Relaxed structures from a DFT study of HCOOH adsorbed on Ru(10-15) precovered with 1.8 (EtCp) per nm²

They can include metastable forms and reference structures, such as a clean host or a free molecule. Learned potentials proposed many of the starting structures, and made any amorphous part.

A slab (C22H29O2Ru100), relaxed in rev-vdW-DF2 with the first 50 atoms held:
153
Lattice="14.2115 0 0 -6.4626 11.9131 0 0 0 25" pbc="T T F"
Ru 7.378 0.919 6
Ru 6.086 3.301 6
Ru 4.793 5.684 6
Ru 3.501 8.067 6
Ru 2.208 10.449 6
Ru 0.273 0.148 6.134
Ru -1.02 2.53 6.134
Ru -2.312 4.913 6.134
Ru -3.605 7.296 6.134
Ru -4.897 9.678 6.134
Ru 4.793 1.058 6.803
Ru 3.501 3.441 6.803
Ru 2.208 5.824 6.803
Ru 0.916 8.206 6.803
Ru -0.377 10.589 6.803
Ru 11.899 0.287 6.937
Ru 10.607 2.67 6.937
Ru 9.314 5.053 6.937
Ru 8.022 7.435 6.937
Ru 6.729 9.818 6.937
Ru 2.208 1.198 7.607
Ru 0.916 3.581 7.607
Ru -0.377 5.963 7.607
Ru -1.669 8.346 7.607
Ru -2.962 10.729 7.607
Ru 9.314 0.427 7.741
Ru 8.022 2.81 7.741
Ru 6.729 5.192 7.741
Ru 5.437 7.575 7.741
Ru 4.144 9.957 7.741
Ru -0.377 1.338 8.411
Ru -1.669 3.72 8.411
Ru -2.962 6.103 8.411
Ru -4.254 8.485 8.411
Ru -5.547 10.868 8.411
Ru 6.729 0.567 8.544
Ru 5.437 2.949 8.544
Ru 4.144 5.332 8.544
Ru 2.852 7.714 8.544
Ru 1.559 10.097 8.544
Ru 11.25 1.477 9.214
Ru 9.957 3.86 9.214
Ru 8.665 6.242 9.214
Ru 7.372 8.625 9.214
Ru 6.08 11.008 9.214
Ru 4.144 0.706 9.348
Ru 2.852 3.089 9.348
Ru 1.559 5.471 9.348
Ru 0.267 7.854 9.348
Ru -1.026 10.237 9.348
Ru 8.67 1.626 10.012
Ru 7.386 4.005 10.018
Ru 6.082 6.387 10.011
Ru 4.788 8.766 10.016
Ru 3.498 11.153 10.007
Ru 1.576 0.851 10.139
Ru 0.279 3.239 10.121
Ru -1.02 5.614 10.125
Ru -2.311 7.997 10.115
Ru -3.604 10.382 10.13
Ru 6.069 1.765 10.801
Ru 4.796 4.144 10.765
Ru 3.5 6.526 10.783
Ru 2.198 8.915 10.768
Ru 0.908 11.298 10.788
Ru 13.19 0.989 10.932
Ru 9.304 8.129 10.936
Ru 11.889 3.349 10.96
Ru 10.583 5.746 10.953
Ru 8.003 10.509 10.951
Ru 2.201 4.273 11.648
Ru 0.865 6.63 11.606
Ru -0.4 9.028 11.629
Ru -1.697 11.414 11.638
Ru 10.584 1.113 11.718
Ru 3.493 1.895 11.651
Ru 9.289 3.496 11.736
Ru 7.989 5.881 11.725
Ru 6.701 8.271 11.702
Ru 5.421 10.645 11.696
Ru 0.915 2.043 12.318
Ru -0.425 4.422 12.334
Ru -1.688 6.765 12.322
Ru -2.973 9.176 12.317
Ru -4.293 11.555 12.334
Ru 7.956 1.242 12.478
Ru 6.696 3.646 12.463
Ru 5.404 5.963 12.467
Ru 4.114 8.419 12.54
Ru 2.791 10.81 12.458
Ru 11.3 4.59 13.088
Ru 8.733 9.31 13.139
Ru 7.386 11.773 13.132
Ru 12.595 2.196 13.165
Ru 2.86 6.192 13.248
Ru 10.028 6.97 13.154
Ru 1.527 8.555 13.225
Ru 0.311 10.966 13.213
Ru 5.53 1.398 13.328
Ru 4.138 3.804 13.278
H 6.798 6.215 14.637
H 3.354 1.124 14.73
C 4.549 8.09 14.722
C 3.708 9.246 14.733
H 5.63 8.133 14.833
H 4.079 10.269 14.822
H 10.698 0.776 14.925
C 11.774 0.944 14.964
C 6.319 11.793 15.023
H 1.476 2.965 15.056
H 8.409 4.358 15.06
C 3.724 6.92 15.091
C -3.495 8.08 15.061
C -4.439 9.213 15.085
C -0.157 0.528 15.234
O 4.193 0.985 15.239
C 4.924 2.221 15.18
O 4.207 3.342 15.234
H -0.183 4.842 15.182
H -2.422 8.187 15.209
C 8.448 8.65 15.213
C 2.346 8.877 15.157
C 12.394 2.183 15.338
C 9.977 6.875 15.325
C 8.583 7.198 15.279
C 2.366 7.413 15.258
H -0.447 9.499 15.338
H 6.082 10.763 15.293
C -0.404 1.969 15.351
H -4.133 10.208 15.414
C 7.454 6.254 15.541
H 4.122 6.059 15.635
H 7.582 9.168 15.631
H 0.725 0.065 15.682
H 11.88 3.082 15.681
H 10.393 5.932 15.681
H 1.659 10.814 15.737
C 0.659 2.927 15.801
H 1.584 6.855 15.77
H 5.759 2.143 15.899
C 7.86 4.828 15.894
H 6.964 4.221 16.087
C 0.184 4.343 16.097
C 1.575 9.772 16.106
H 6.824 6.683 16.343
C 0.101 9.417 16.296
H 1.018 4.937 16.499
H 1.123 2.493 16.709
H -0.028 8.386 16.662
H -0.625 4.356 16.844
H 8.494 4.797 16.794
H -0.377 10.095 17.017
H 2.086 9.753 17.09

A slab (C22H29O2Ru100), relaxed in rev-vdW-DF2 with the first 50 atoms held:
153
Lattice="14.2115 0 0 -6.4626 11.9131 0 0 0 25" pbc="T T F"
Ru 7.378 0.919 6
Ru 6.086 3.301 6
Ru 4.793 5.684 6
Ru 3.501 8.067 6
Ru 2.208 10.449 6
Ru 0.273 0.148 6.134
Ru -1.02 2.53 6.134
Ru -2.312 4.913 6.134
Ru -3.605 7.296 6.134
Ru -4.897 9.678 6.134
Ru 4.793 1.058 6.803
Ru 3.501 3.441 6.803
Ru 2.208 5.824 6.803
Ru 0.916 8.206 6.803
Ru -0.377 10.589 6.803
Ru 11.899 0.287 6.937
Ru 10.607 2.67 6.937
Ru 9.314 5.053 6.937
Ru 8.022 7.435 6.937
Ru 6.729 9.818 6.937
Ru 2.208 1.198 7.607
Ru 0.916 3.581 7.607
Ru -0.377 5.963 7.607
Ru -1.669 8.346 7.607
Ru -2.962 10.729 7.607
Ru 9.314 0.427 7.741
Ru 8.022 2.81 7.741
Ru 6.729 5.192 7.741
Ru 5.437 7.575 7.741
Ru 4.144 9.957 7.741
Ru -0.377 1.338 8.411
Ru -1.669 3.72 8.411
Ru -2.962 6.103 8.411
Ru -4.254 8.485 8.411
Ru -5.547 10.868 8.411
Ru 6.729 0.567 8.544
Ru 5.437 2.949 8.544
Ru 4.144 5.332 8.544
Ru 2.852 7.714 8.544
Ru 1.559 10.097 8.544
Ru 11.25 1.477 9.214
Ru 9.957 3.86 9.214
Ru 8.665 6.242 9.214
Ru 7.372 8.625 9.214
Ru 6.08 11.008 9.214
Ru 4.144 0.706 9.348
Ru 2.852 3.089 9.348
Ru 1.559 5.471 9.348
Ru 0.267 7.854 9.348
Ru -1.026 10.237 9.348
Ru 8.67 1.626 10.012
Ru 7.385 4.005 10.018
Ru 6.082 6.387 10.011
Ru 4.787 8.766 10.016
Ru 3.498 11.153 10.007
Ru 1.577 0.851 10.139
Ru 0.279 3.238 10.121
Ru -1.02 5.614 10.125
Ru -2.311 7.997 10.115
Ru -3.604 10.382 10.13
Ru 6.069 1.765 10.801
Ru 4.796 4.144 10.765
Ru 3.5 6.526 10.783
Ru 2.198 8.915 10.768
Ru 0.908 11.298 10.787
Ru 13.191 0.989 10.931
Ru 9.304 8.129 10.936
Ru 11.888 3.349 10.96
Ru 10.583 5.745 10.952
Ru 8.003 10.509 10.951
Ru 2.201 4.273 11.648
Ru 0.865 6.629 11.606
Ru -0.4 9.028 11.628
Ru -1.697 11.414 11.638
Ru 10.584 1.113 11.718
Ru 3.493 1.895 11.651
Ru 9.288 3.496 11.736
Ru 7.988 5.881 11.724
Ru 6.701 8.271 11.702
Ru 5.421 10.645 11.696
Ru 0.915 2.043 12.318
Ru -0.426 4.421 12.335
Ru -1.689 6.765 12.322
Ru -2.973 9.176 12.317
Ru -4.293 11.554 12.334
Ru 7.956 1.242 12.478
Ru 6.696 3.646 12.463
Ru 5.404 5.964 12.467
Ru 4.112 8.42 12.54
Ru 2.791 10.811 12.458
Ru 11.3 4.59 13.088
Ru 8.733 9.31 13.14
Ru 7.384 11.77 13.131
Ru 12.592 2.193 13.163
Ru 2.86 6.193 13.248
Ru 10.027 6.969 13.154
Ru 1.524 8.553 13.224
Ru 0.31 10.966 13.213
Ru 5.53 1.398 13.327
Ru 4.138 3.805 13.278
H 6.778 6.231 14.63
H 3.361 1.124 14.737
C 4.537 8.105 14.724
C 3.688 9.255 14.736
H 5.618 8.156 14.836
H 4.05 10.282 14.822
H 10.702 0.813 14.939
C 11.781 0.961 14.968
H 1.512 2.904 15.026
C 6.306 11.789 15.02
H 8.375 4.362 15.051
C 3.72 6.929 15.092
C -3.503 8.065 15.065
C -4.438 9.206 15.087
C -0.158 0.495 15.241
O 4.201 0.986 15.243
C 4.931 2.224 15.18
O 4.213 3.344 15.236
H -0.119 4.802 15.191
H -2.43 8.164 15.218
C 8.443 8.653 15.214
C 2.33 8.876 15.16
C 12.43 2.186 15.343
C 9.959 6.865 15.325
C 8.568 7.2 15.279
C 2.359 7.414 15.26
H -0.468 9.459 15.326
H 6.048 10.761 15.279
C -0.374 1.939 15.361
H -4.125 10.198 15.415
C 7.431 6.263 15.535
H 4.124 6.07 15.635
H 7.581 9.177 15.63
H 0.713 0.011 15.685
H 11.939 3.096 15.688
H 10.366 5.918 15.678
H 1.618 10.809 15.725
C 0.712 2.877 15.791
H 1.58 6.849 15.77
H 5.768 2.147 15.897
C 7.828 4.834 15.885
H 6.927 4.233 16.074
C 0.268 4.301 16.097
C 1.546 9.768 16.101
H 6.802 6.695 16.337
C 0.075 9.395 16.288
H 1.123 4.882 16.47
H 1.191 2.435 16.686
H -0.04 8.365 16.664
H 8.459 4.795 16.786
H -0.519 4.327 16.867
H -0.415 10.074 16.999
H 2.053 9.762 17.086

A slab (C22H29O2Ru100), relaxed in rev-vdW-DF2 with the first 50 atoms held:
153
Lattice="14.2115 0 0 -6.4626 11.9131 0 0 0 25" pbc="T T F"
Ru 7.378 0.919 6
Ru 6.086 3.301 6
Ru 4.793 5.684 6
Ru 3.501 8.067 6
Ru 2.208 10.449 6
Ru 0.273 0.148 6.134
Ru -1.02 2.53 6.134
Ru -2.312 4.913 6.134
Ru -3.605 7.296 6.134
Ru -4.897 9.678 6.134
Ru 4.793 1.058 6.803
Ru 3.501 3.441 6.803
Ru 2.208 5.824 6.803
Ru 0.916 8.206 6.803
Ru -0.377 10.589 6.803
Ru 11.899 0.287 6.937
Ru 10.607 2.67 6.937
Ru 9.314 5.053 6.937
Ru 8.022 7.435 6.937
Ru 6.729 9.818 6.937
Ru 2.208 1.198 7.607
Ru 0.916 3.581 7.607
Ru -0.377 5.963 7.607
Ru -1.669 8.346 7.607
Ru -2.962 10.729 7.607
Ru 9.314 0.427 7.741
Ru 8.022 2.81 7.741
Ru 6.729 5.192 7.741
Ru 5.437 7.575 7.741
Ru 4.144 9.957 7.741
Ru -0.377 1.338 8.411
Ru -1.669 3.72 8.411
Ru -2.962 6.103 8.411
Ru -4.254 8.485 8.411
Ru -5.547 10.868 8.411
Ru 6.729 0.567 8.544
Ru 5.437 2.949 8.544
Ru 4.144 5.332 8.544
Ru 2.852 7.714 8.544
Ru 1.559 10.097 8.544
Ru 11.25 1.477 9.214
Ru 9.957 3.86 9.214
Ru 8.665 6.242 9.214
Ru 7.372 8.625 9.214
Ru 6.08 11.008 9.214
Ru 4.144 0.706 9.348
Ru 2.852 3.089 9.348
Ru 1.559 5.471 9.348
Ru 0.267 7.854 9.348
Ru -1.026 10.237 9.348
Ru 8.668 1.616 10.02
Ru 7.375 4.002 10.018
Ru 6.082 6.383 10.014
Ru 4.794 8.772 10.016
Ru 3.503 11.148 10.031
Ru 1.578 0.849 10.131
Ru 0.278 3.227 10.117
Ru -1.017 5.618 10.131
Ru -2.311 7.991 10.131
Ru -3.597 10.388 10.121
Ru 6.089 1.76 10.772
Ru 4.788 4.138 10.764
Ru 3.492 6.518 10.78
Ru 2.202 8.907 10.774
Ru 0.909 11.283 10.773
Ru 11.898 3.368 10.926
Ru 9.297 8.133 10.941
Ru 8.006 10.509 10.947
Ru 13.167 0.988 10.957
Ru 10.585 5.741 10.956
Ru 3.482 1.907 11.639
Ru 2.179 4.279 11.628
Ru -0.415 9.03 11.602
Ru 10.575 1.112 11.726
Ru 9.272 3.495 11.716
Ru 7.998 5.871 11.709
Ru 0.883 6.662 11.657
Ru 6.69 8.261 11.717
Ru 5.417 10.645 11.735
Ru -1.674 11.414 11.663
Ru 0.905 2.006 12.327
Ru -0.379 4.415 12.312
Ru -1.716 6.781 12.335
Ru -2.98 9.182 12.312
Ru -4.3 11.565 12.334
Ru 7.957 1.23 12.475
Ru 6.698 3.63 12.462
Ru 5.396 6.002 12.483
Ru 4.097 8.379 12.474
Ru 2.814 10.774 12.466
Ru 11.305 4.532 13.123
Ru 7.429 11.739 13.087
Ru 5.444 1.409 13.24
Ru 12.589 2.211 13.152
Ru 2.873 6.229 13.244
Ru 9.989 7.003 13.15
Ru 8.715 9.357 13.15
Ru 1.563 8.518 13.303
Ru 0.278 10.924 13.303
Ru 4.206 3.782 13.361
H 3.38 4.951 14.403
H 6.516 6.516 14.485
H 10.421 1.386 14.896
C 11.128 2.209 14.941
H 1.345 2.152 15.039
C 10.722 3.613 15.003
H 0.609 4.579 15.035
C 5.006 3.192 15.124
C -3.778 7.968 15.126
C -4.428 9.294 15.127
H 3.7 11.223 15.146
H 9.693 3.913 15.211
C -2.291 4.382 15.242
H -0.231 7.616 15.238
C 0.298 8.567 15.156
H 5.464 8.673 15.169
C -0.361 9.873 15.16
O 5.51 2.026 15.274
C 12.508 2.11 15.331
C 9.389 6.981 15.254
C 8.12 7.67 15.287
C 8.367 9.084 15.299
H -1.437 10.012 15.266
C -1.175 3.439 15.36
H -2.74 7.824 15.428
H -3.907 10.217 15.378
C 6.808 6.993 15.462
C 1.681 8.777 15.511
C 0.634 10.866 15.494
H 9.511 5.968 15.637
H 7.644 9.829 15.63
C 1.893 10.187 15.641
H 13.024 1.215 15.678
H -2.241 5.381 15.679
C 0.204 3.858 15.774
C 5.668 7.891 15.92
H 2.378 8.028 15.887
H 0.43 11.872 15.857
C 1.2 2.724 15.975
H 4.749 7.297 16.039
C 3.19 10.819 16.045
H 6.935 6.132 16.141
O 4.991 3.957 16.241
H 2.182 3.121 16.269
H 3.86 10.032 16.425
H 8.882 0.848 16.697
H 0.101 4.438 16.712
H 0.864 2.02 16.753
H 5.896 8.379 16.882
H 5.404 3.424 16.959
C 9.484 0.015 17.089
H 10.462 0.422 17.384
H 2.52 11.544 17.99

A slab (C22H29O2Ru100), relaxed in rev-vdW-DF2 with the first 50 atoms held:
153
Lattice="14.2115 0 0 -6.4626 11.9131 0 0 0 25" pbc="T T F"
Ru 7.378 0.919 6
Ru 6.086 3.301 6
Ru 4.793 5.684 6
Ru 3.501 8.067 6
Ru 2.208 10.449 6
Ru 0.273 0.148 6.134
Ru -1.02 2.53 6.134
Ru -2.312 4.913 6.134
Ru -3.605 7.296 6.134
Ru -4.897 9.678 6.134
Ru 4.793 1.058 6.803
Ru 3.501 3.441 6.803
Ru 2.208 5.824 6.803
Ru 0.916 8.206 6.803
Ru -0.377 10.589 6.803
Ru 11.899 0.287 6.937
Ru 10.607 2.67 6.937
Ru 9.314 5.053 6.937
Ru 8.022 7.435 6.937
Ru 6.729 9.818 6.937
Ru 2.208 1.198 7.607
Ru 0.916 3.581 7.607
Ru -0.377 5.963 7.607
Ru -1.669 8.346 7.607
Ru -2.962 10.729 7.607
Ru 9.314 0.427 7.741
Ru 8.022 2.81 7.741
Ru 6.729 5.192 7.741
Ru 5.437 7.575 7.741
Ru 4.144 9.957 7.741
Ru -0.377 1.338 8.411
Ru -1.669 3.72 8.411
Ru -2.962 6.103 8.411
Ru -4.254 8.485 8.411
Ru -5.547 10.868 8.411
Ru 6.729 0.567 8.544
Ru 5.437 2.949 8.544
Ru 4.144 5.332 8.544
Ru 2.852 7.714 8.544
Ru 1.559 10.097 8.544
Ru 11.25 1.477 9.214
Ru 9.957 3.86 9.214
Ru 8.665 6.242 9.214
Ru 7.372 8.625 9.214
Ru 6.08 11.008 9.214
Ru 4.144 0.706 9.348
Ru 2.852 3.089 9.348
Ru 1.559 5.471 9.348
Ru 0.267 7.854 9.348
Ru -1.026 10.237 9.348
Ru 8.669 1.622 10.006
Ru 7.382 4.003 10.012
Ru 6.082 6.389 10.019
Ru 4.787 8.765 10.031
Ru 3.501 11.151 10.011
Ru 1.576 0.858 10.122
Ru 0.273 3.242 10.135
Ru -1.024 5.607 10.128
Ru -2.314 8.003 10.113
Ru -3.603 10.384 10.124
Ru 6.071 1.765 10.804
Ru 4.797 4.143 10.766
Ru 3.501 6.526 10.78
Ru 2.204 8.91 10.773
Ru 0.911 11.297 10.785
Ru 13.199 0.982 10.932
Ru 10.595 5.749 10.936
Ru 8 10.513 10.949
Ru 11.884 3.354 10.969
Ru 9.299 8.117 10.957
Ru 2.197 4.268 11.643
Ru 0.859 6.63 11.603
Ru -0.407 9.035 11.632
Ru -1.692 11.417 11.633
Ru 10.588 1.116 11.716
Ru 3.497 1.893 11.653
Ru 9.281 3.487 11.717
Ru 7.987 5.882 11.721
Ru 6.719 8.271 11.709
Ru 5.417 10.65 11.711
Ru 0.922 2.047 12.312
Ru -0.424 4.408 12.349
Ru -1.679 6.813 12.306
Ru -3.006 9.194 12.325
Ru -4.286 11.544 12.326
Ru 7.97 1.238 12.474
Ru 6.698 3.649 12.461
Ru 5.398 5.962 12.465
Ru 2.79 10.805 12.459
Ru 4.122 8.402 12.584
Ru 11.267 4.648 13.132
Ru 8.726 9.367 13.089
Ru 7.416 11.753 13.139
Ru 12.585 2.154 13.16
Ru 2.837 6.173 13.237
Ru 10.007 6.979 13.164
Ru 1.527 8.553 13.222
Ru 0.317 10.964 13.213
Ru 5.548 1.409 13.325
Ru 4.141 3.796 13.274
H 6.612 8.559 14.701
H 1.791 2.519 14.831
C 4.561 7.901 14.816
C 3.811 9.122 14.784
H 3.516 1.094 14.93
H 6.41 6.819 14.858
H -2.923 9.708 14.936
H 4.249 10.112 14.9
C 11.975 0.956 15.037
H 8.16 5.452 14.969
C 9.218 5.705 15.001
H -1.154 7.883 15.017
H 10.887 0.902 15.089
C 10.286 4.708 15.065
C 3.613 6.806 15.128
C 2.407 8.848 15.13
C 6.392 11.696 15.065
C 5.062 2.296 15.184
O 4.28 3.371 15.242
H 0.383 4.518 15.169
C -2.692 5.446 15.197
C 6.009 7.786 15.218
C -0.021 0.261 15.311
O 4.414 1.017 15.334
C -3.025 6.877 15.283
C 9.759 6.994 15.323
C 2.294 7.402 15.262
H 6.053 10.685 15.279
C -0.075 1.697 15.432
C 12.769 2.11 15.364
H 10.106 3.672 15.359
H -1.753 5.075 15.61
C 1.117 2.549 15.714
H 12.397 3.059 15.737
H 3.93 5.915 15.681
H 1.451 6.909 15.746
C -2.007 7.892 15.724
H 9.197 7.867 15.657
H 1.81 9.554 15.712
H -5.642 11.581 15.671
H 5.943 2.296 15.847
C -2.517 9.318 15.888
C 0.837 4.01 16.039
H -1.706 9.995 16.194
H 1.781 4.523 16.269
H 1.698 2.078 16.528
H -3.316 9.38 16.645
H -1.595 7.534 16.689
C 6.179 7.89 16.74
H 0.165 4.115 16.905
H 7.235 7.778 17.028
H 5.825 8.866 17.11
H 5.605 7.106 17.257
